DFT results

Q: What does TASK give for CuBe (No. 221) (remark: not checked against measurements)?
A: The AFS (sum of spin-up and spin-down) is 48.2 Å⁻², the ⟨vF⟩ is 13.3 ×10⁵ m/s and the density of states at the Fermi level is 0.216 states/(eV atom).

Q: What does RPBE give for D022 VNi₃ (No. 139) (remark: not checked against measurements)?
A: The AFS (sum of spin-up and spin-down) is 24.9 Å⁻², the ⟨vF⟩ is 3.36 ×10⁵ m/s and the density of states at the Fermi level is 0.627 states/(eV atom).

Q: What does LAK give for LiRhAl₂ (No. 225) (remark: not checked against measurements)?
A: The AFS (sum of spin-up and spin-down) is 36.5 Å⁻², the ⟨vF⟩ is 9.27 ×10⁵ m/s and the density of states at the Fermi level is 0.347 states/(eV atom).

Q: What does r²SCAN with spin–orbit coupling give for Li₂AuGa (No. 216) (remark: not checked against measurements)?
A: The AFS (sum of spin-up and spin-down) is 33.4 Å⁻², the ⟨vF⟩ is 11.0 ×10⁵ m/s and the density of states at the Fermi level is 0.285 states/(eV atom).

Task: estimate the RPBE result for SrAu5 (P6/mmm) (remark: not checked against measurements).
Answer: AFS (sum of spin-up and spin-down) 23.8 Å⁻², ⟨vF⟩ 9.83 ×10⁵ m/s and density of states at the Fermi level 0.359 states/(eV atom)

Task: estimate the RPBE result for rock-salt TiN (Fm-3m) (remark: not checked against measurements).
Answer: AFS (sum of spin-up and spin-down) 49.9 Å⁻², ⟨vF⟩ 7.13 ×10⁵ m/s and density of states at the Fermi level 0.438 states/(eV atom)

Q: What does r²SCAN with spin–orbit coupling give for half-Heusler MgNiBi (remark: not checked against measurements)?
A: The AFS (sum of spin-up and spin-down) is 24.1 Å⁻², the ⟨vF⟩ is 6.67 ×10⁵ m/s and the density of states at the Fermi level is 0.457 states/(eV atom).

Task: estimate the RPBE result for L21 Ni₂VAl (remark: not checked against measurements; the lattice has imaginary phonons at 295 K in one or more functionals).
Answer: AFS (sum of spin-up and spin-down) 27.8 Å⁻², ⟨vF⟩ 2.52 ×10⁵ m/s and density of states at the Fermi level 0.905 states/(eV atom)

Task: estimate the DFT (PBEsol) result for MoPt₂ (No. 71) (remark: not checked against measurements; the lattice has imaginary phonons at 295 K in one or more functionals).
Answer: AFS (sum of spin-up and spin-down) 37.0 Å⁻², ⟨vF⟩ 6.20 ×10⁵ m/s and density of states at the Fermi level 0.614 states/(eV atom)

Q: What does TASK give for beta-MoB (remark: not checked against measurements)?
A: The AFS (sum of spin-up and spin-down) is 41.8 Å⁻², the ⟨vF⟩ is 7.31 ×10⁵ m/s and the density of states at the Fermi level is 0.407 states/(eV atom).

Q: What does TASK give for B20 PtAl (remark: not checked against measurements)?
A: The AFS (sum of spin-up and spin-down) is 7.79 Å⁻², the ⟨vF⟩ is 6.97 ×10⁵ m/s and the density of states at the Fermi level is 0.115 states/(eV atom).

Q: What does hybrid DFT (HSE06) give for AuCu3-type MgPd₃ (remark: not checked against measurements; this method has a lower state, which isn't used)?
A: The AFS (sum of spin-up and spin-down) is 33.0 Å⁻², the ⟨vF⟩ is 7.98 ×10⁵ m/s and the density of states at the Fermi level is 0.589 states/(eV atom).